Relaxed structures from a DFT study of CH3CH2OH adsorbed on Mo(110) precovered with 10.7 CO per nm²

They can include metastable forms and reference structures, such as a clean host or a free molecule. Learned potentials proposed many of the starting structures, and made any amorphous part.

A slab (C14H6Mo64O13), relaxed in rev-vdW-DF2 with the first 32 atoms held:
97
Lattice="10.9074 0 0 -3.6358 10.2836 0 0 0 25" pbc="T T F"
Mo 0 0 6
Mo 2.727 0 6
Mo 5.454 0 6
Mo 8.181 0 6
Mo -0.909 2.571 6
Mo 1.818 2.571 6
Mo 4.545 2.571 6
Mo 7.272 2.571 6
Mo -1.818 5.142 6
Mo 0.909 5.142 6
Mo 3.636 5.142 6
Mo 6.363 5.142 6
Mo -2.727 7.713 6
Mo 0 7.713 6
Mo 2.727 7.713 6
Mo 5.454 7.713 6
Mo 0.909 1.285 8.226
Mo 3.636 1.285 8.226
Mo 6.363 1.285 8.226
Mo 9.089 1.285 8.226
Mo 0 3.856 8.226
Mo 2.727 3.856 8.226
Mo 5.454 3.856 8.226
Mo 8.181 3.856 8.226
Mo -0.909 6.427 8.226
Mo 1.818 6.427 8.226
Mo 4.545 6.427 8.226
Mo 7.272 6.427 8.226
Mo -1.818 8.998 8.226
Mo 0.909 8.998 8.226
Mo 3.636 8.998 8.226
Mo 6.363 8.998 8.226
Mo 4.506 2.551 10.447
Mo 9.994 2.571 10.446
Mo -1.788 5.146 10.427
Mo 0.923 5.138 10.445
Mo 6.39 5.146 10.44
Mo 2.749 7.714 10.42
Mo 0.022 7.751 10.441
Mo 2.7 0.017 10.454
Mo 1.8 2.605 10.481
Mo 7.272 2.566 10.475
Mo 3.635 5.127 10.505
Mo 5.424 7.702 10.47
Mo 8.168 7.703 10.464
Mo 1.843 10.279 10.474
Mo 4.55 10.271 10.451
Mo 7.258 10.279 10.452
Mo 6.355 1.245 12.627
Mo 3.634 1.31 12.585
Mo 1.804 6.373 12.628
Mo 4.53 6.399 12.634
Mo 7.261 6.388 12.604
Mo 0.898 8.978 12.593
Mo 0.884 1.304 12.695
Mo 9.069 1.257 12.708
Mo -0.039 3.83 12.672
Mo 8.145 3.785 12.687
Mo 5.433 3.852 12.685
Mo -0.95 6.358 12.682
Mo -1.794 9.007 12.681
Mo 6.375 8.979 12.703
Mo 3.617 8.952 12.781
Mo 2.688 3.899 12.852
C 4.977 2.392 14.14
C 6.02 5.082 14.224
C 1.794 1.006 14.445
C 4.431 8.108 14.448
C 7.278 8.38 14.419
C -0.794 8.659 14.406
C 2.532 9.686 14.36
C 7.979 2.933 14.539
C -1.641 5.777 14.502
C 9.59 0.596 14.564
C 0.012 3.356 14.647
C 1.301 6.429 14.591
O 2.732 3.832 15.056
O 4.886 2.118 15.3
O 6.238 5.439 15.333
H 2.557 2.929 15.408
O 7.487 8.155 15.546
O -0.496 8.604 15.533
O 2.184 9.862 15.465
O 2.128 1.038 15.575
O -1.859 5.63 15.635
O 4.604 7.805 15.565
O 9.713 0.431 15.708
O 7.799 2.701 15.663
O 1.131 6.466 15.737
O -0.022 3.208 15.795
H 3.418 5.609 15.859
H 4.439 4.188 16.21
C 3.411 4.558 16.158
H 1.649 4.677 17.429
C 2.683 4.317 17.459
H 2.687 3.247 17.72
H 3.219 4.854 18.255

A slab (C14H6Mo64O13), relaxed in rev-vdW-DF2 with the first 32 atoms held:
97
Lattice="10.9074 0 0 -3.6358 10.2836 0 0 0 25" pbc="T T F"
Mo 0 0 6
Mo 2.727 0 6
Mo 5.454 0 6
Mo 8.181 0 6
Mo -0.909 2.571 6
Mo 1.818 2.571 6
Mo 4.545 2.571 6
Mo 7.272 2.571 6
Mo -1.818 5.142 6
Mo 0.909 5.142 6
Mo 3.636 5.142 6
Mo 6.363 5.142 6
Mo -2.727 7.713 6
Mo 0 7.713 6
Mo 2.727 7.713 6
Mo 5.454 7.713 6
Mo 0.909 1.285 8.226
Mo 3.636 1.285 8.226
Mo 6.363 1.285 8.226
Mo 9.089 1.285 8.226
Mo 0 3.856 8.226
Mo 2.727 3.856 8.226
Mo 5.454 3.856 8.226
Mo 8.181 3.856 8.226
Mo -0.909 6.427 8.226
Mo 1.818 6.427 8.226
Mo 4.545 6.427 8.226
Mo 7.272 6.427 8.226
Mo -1.818 8.998 8.226
Mo 0.909 8.998 8.226
Mo 3.636 8.998 8.226
Mo 6.363 8.998 8.226
Mo -0.906 2.575 10.428
Mo 0.941 5.128 10.419
Mo -1.798 5.165 10.432
Mo 6.375 5.153 10.421
Mo -0.016 7.697 10.443
Mo 2.743 7.714 10.433
Mo 8.163 7.727 10.443
Mo 4.549 10.28 10.447
Mo 7.256 10.275 10.446
Mo 2.714 0.011 10.462
Mo 5.455 0.013 10.481
Mo 1.827 2.584 10.477
Mo 4.519 2.578 10.481
Mo 7.265 2.558 10.485
Mo 3.629 5.122 10.485
Mo 5.441 7.707 10.459
Mo 6.381 1.232 12.643
Mo -0.043 3.808 12.627
Mo -0.884 6.408 12.569
Mo 1.808 6.381 12.631
Mo 9.045 1.222 12.704
Mo 0.868 1.3 12.68
Mo 3.588 1.309 12.675
Mo 5.378 3.798 12.688
Mo 8.137 3.79 12.691
Mo 4.573 6.404 12.719
Mo 7.29 6.397 12.666
Mo 3.637 8.935 12.712
Mo -1.798 9.022 12.684
Mo 0.928 9.03 12.662
Mo 6.368 9.002 12.694
Mo 2.652 3.904 12.807
C 4.715 2.562 14.093
C 8.37 5.95 14.323
C 1.977 9.738 14.291
C 5.492 5.751 14.417
C 7.558 3.103 14.517
C 4.192 8.22 14.54
C 7.141 8.522 14.513
C -0.848 8.79 14.467
C 1.361 0.968 14.604
C -0.435 3.567 14.611
C 1.246 6.541 14.572
C 9.197 0.657 14.654
O 4.183 1.84 14.929
O 2.408 3.877 15.021
H 2.056 3.009 15.305
O 8.777 5.872 15.42
O 2.163 10.072 15.409
O 5.786 5.568 15.537
O 7.344 2.886 15.639
O -0.632 8.73 15.61
O 1.018 6.586 15.707
O 4.293 8.063 15.689
O 7.321 8.393 15.655
O 9.205 0.508 15.802
O 1.509 0.954 15.76
O -0.544 3.462 15.761
H 3.235 5.495 15.994
H 4.107 3.956 16.243
C 3.118 4.427 16.199
H 1.333 4.634 17.417
C 2.321 4.16 17.452
H 2.2 3.08 17.626
H 2.876 4.573 18.307

A slab (C14H6Mo64O13), relaxed in rev-vdW-DF2 with the first 32 atoms held:
97
Lattice="10.9074 0 0 -3.6358 10.2836 0 0 0 25" pbc="T T F"
Mo 0 0 6
Mo 2.727 0 6
Mo 5.454 0 6
Mo 8.181 0 6
Mo -0.909 2.571 6
Mo 1.818 2.571 6
Mo 4.545 2.571 6
Mo 7.272 2.571 6
Mo -1.818 5.142 6
Mo 0.909 5.142 6
Mo 3.636 5.142 6
Mo 6.363 5.142 6
Mo -2.727 7.713 6
Mo 0 7.713 6
Mo 2.727 7.713 6
Mo 5.454 7.713 6
Mo 0.909 1.285 8.226
Mo 3.636 1.285 8.226
Mo 6.363 1.285 8.226
Mo 9.089 1.285 8.226
Mo 0 3.856 8.226
Mo 2.727 3.856 8.226
Mo 5.454 3.856 8.226
Mo 8.181 3.856 8.226
Mo -0.909 6.427 8.226
Mo 1.818 6.427 8.226
Mo 4.545 6.427 8.226
Mo 7.272 6.427 8.226
Mo -1.818 8.998 8.226
Mo 0.909 8.998 8.226
Mo 3.636 8.998 8.226
Mo 6.363 8.998 8.226
Mo 4.506 2.551 10.448
Mo 9.994 2.571 10.446
Mo -1.788 5.146 10.427
Mo 0.923 5.138 10.445
Mo 6.39 5.146 10.44
Mo 2.749 7.713 10.42
Mo 0.022 7.751 10.441
Mo 2.7 0.017 10.454
Mo 1.8 2.605 10.481
Mo 7.272 2.565 10.475
Mo 3.635 5.126 10.505
Mo 5.424 7.702 10.47
Mo 8.168 7.703 10.464
Mo 1.843 10.279 10.474
Mo 4.55 10.27 10.451
Mo 7.258 10.278 10.452
Mo 6.356 1.244 12.627
Mo 3.634 1.309 12.585
Mo 1.804 6.372 12.628
Mo 4.53 6.398 12.634
Mo 7.261 6.387 12.603
Mo 0.899 8.977 12.592
Mo 0.885 1.304 12.695
Mo 9.07 1.257 12.708
Mo -0.039 3.829 12.673
Mo 8.145 3.784 12.688
Mo 5.433 3.851 12.686
Mo -0.95 6.357 12.682
Mo -1.794 9.007 12.681
Mo 6.375 8.978 12.703
Mo 3.617 8.951 12.781
Mo 2.689 3.898 12.852
C 4.978 2.392 14.14
C 6.025 5.081 14.223
C 1.794 1.006 14.445
C 4.434 8.108 14.447
C 7.279 8.38 14.419
C -0.792 8.657 14.405
C 2.533 9.684 14.361
C 7.982 2.933 14.54
C -1.638 5.777 14.503
C 9.591 0.596 14.564
C 0.016 3.355 14.648
C 1.304 6.426 14.592
O 2.734 3.831 15.058
O 4.887 2.115 15.299
O 6.242 5.438 15.332
H 2.56 2.927 15.409
O 7.489 8.155 15.545
O -0.494 8.602 15.531
O 2.186 9.86 15.465
O 2.128 1.037 15.575
O -1.855 5.629 15.637
O 4.607 7.805 15.564
O 9.715 0.43 15.708
O 7.804 2.702 15.664
O 1.133 6.462 15.738
O -0.017 3.207 15.796
H 3.421 5.607 15.86
H 4.443 4.186 16.209
C 3.414 4.556 16.159
H 1.655 4.675 17.434
C 2.69 4.314 17.461
H 2.695 3.245 17.723
H 3.227 4.852 18.256

A slab (C14H6Mo64O13), relaxed in rev-vdW-DF2 with the first 32 atoms held:
97
Lattice="10.9074 0 0 -3.6358 10.2836 0 0 0 25" pbc="T T F"
Mo 0 0 6
Mo 2.727 0 6
Mo 5.454 0 6
Mo 8.181 0 6
Mo -0.909 2.571 6
Mo 1.818 2.571 6
Mo 4.545 2.571 6
Mo 7.272 2.571 6
Mo -1.818 5.142 6
Mo 0.909 5.142 6
Mo 3.636 5.142 6
Mo 6.363 5.142 6
Mo -2.727 7.713 6
Mo 0 7.713 6
Mo 2.727 7.713 6
Mo 5.454 7.713 6
Mo 0.909 1.285 8.226
Mo 3.636 1.285 8.226
Mo 6.363 1.285 8.226
Mo 9.089 1.285 8.226
Mo 0 3.856 8.226
Mo 2.727 3.856 8.226
Mo 5.454 3.856 8.226
Mo 8.181 3.856 8.226
Mo -0.909 6.427 8.226
Mo 1.818 6.427 8.226
Mo 4.545 6.427 8.226
Mo 7.272 6.427 8.226
Mo -1.818 8.998 8.226
Mo 0.909 8.998 8.226
Mo 3.636 8.998 8.226
Mo 6.363 8.998 8.226
Mo 2.732 0.007 10.448
Mo 5.444 0.011 10.434
Mo 1.838 2.564 10.441
Mo 3.659 5.139 10.449
Mo 9.056 5.128 10.438
Mo -2.721 7.716 10.425
Mo -0.014 7.717 10.412
Mo 5.47 7.701 10.441
Mo -3.612 10.28 10.43
Mo 8.172 0.005 10.493
Mo 4.555 2.566 10.466
Mo 7.261 2.59 10.467
Mo 9.989 2.572 10.493
Mo 0.902 5.141 10.484
Mo 6.364 5.128 10.458
Mo 2.728 7.706 10.482
Mo 9.083 1.278 12.605
Mo -0.027 3.881 12.591
Mo 7.304 6.409 12.633
Mo 1.802 6.452 12.621
Mo 0.916 9.023 12.645
Mo 3.631 8.996 12.63
Mo 0.902 1.268 12.68
Mo 3.619 1.28 12.718
Mo 2.711 3.857 12.674
Mo 5.475 3.885 12.719
Mo 4.54 6.434 12.7
Mo -0.872 6.475 12.655
Mo -1.8 8.987 12.672
Mo 6.382 8.96 12.661
Mo 6.354 1.297 12.765
Mo 8.217 3.888 12.77
C 3.557 7.153 14.326
C 7.319 0.489 14.363
C -0.123 1.631 14.376
C 1.737 4.406 14.352
C 2.741 1.716 14.504
C 5.492 2.056 14.473
C 4.815 4.644 14.491
C -0.492 6.702 14.632
C 7.271 6.462 14.666
C 5.97 8.958 14.654
C -2.114 9.282 14.671
C 0.942 9.343 14.669
O 8.67 3.948 14.924
H 9.178 4.766 15.096
O 3.177 7.366 15.418
O 7.529 0.289 15.502
O -0.469 1.748 15.49
O 1.372 4.556 15.458
O 2.532 1.831 15.645
O 5.323 2.139 15.629
O 4.631 4.809 15.634
O 7.282 6.462 15.824
O -0.373 6.777 15.786
O 5.852 8.915 15.8
O -2.174 9.37 15.821
O 0.979 9.48 15.813
H 8.048 2.406 16.154
C 8.09 3.496 16.221
H 7.074 3.907 16.279
H -0.926 3.564 17.275
C 8.963 3.966 17.357
H 9.003 5.064 17.409
H 8.526 3.607 18.3
